crystal & space group & theory & λ$_{dip}$ (reflectance) [nm] & reflectance at the dip [%] \\
\hline
Y2Cu4Ge3Si & P-4m2 & DFT-r2SCAN & 660 & 50 \\
V2FeCoIr2Al2 & P-4m2 & DFT-r2SCAN & 580 & 48 \\
Ca2MgNi3Ge4 & P-4m2 & DFT-r2SCAN & 420 & 32 \\
Ba$_2$Ga$_5$Al$_3$ & Ibam & DFT-r2SCAN & 740 & 56 \\
Ba$_5$La$_3$Se$_8$ & R-3m & r2SCAN+rVV10 & 620 & 6 \\
Ti$_4$ZnInN$_2$ & P-6m2 & DFT-r2SCAN & 630 & 49 \\
Ir$_2$AuZn$_4$ & Cmmm & DFT-r2SCAN & 440 & 39 \\
Ag2MgTeS4 & Imma & DFT-r2SCAN & 610 & 47 \\
Ta$_5$Mo$_4$Au & P4/mmm & DFT-r2SCAN & 440 & 50 \\
Y$_4$Zn$_2$InAl & R-3m & DFT-r2SCAN & 470 & 54 \\
Y5ScAu6 & Immm & DFT-r2SCAN & 440 & 29 \\
BaAg2Al4 & Cmmm & DFT-r2SCAN & 450 & 68 \\
TlNi$_2$S$_2$ & I4/mmm & DFT-r2SCAN & 400 & 26 \\
Mg$_2$Ni$_3$In$_3$ & P6$_3$/mcm & DFT-r2SCAN & 530 & 53 \\
ZrAl7 & Fm-3m & DFT-r2SCAN & 420 & 63 \\
CuAg$_2$Au$_9$ & P4/mmm & DFT-r2SCAN & 430 & 41 \\